Ti3MnCo4 [R-3m] by r²SCAN => mean screening shift of Co 2p3/2 0.01 eV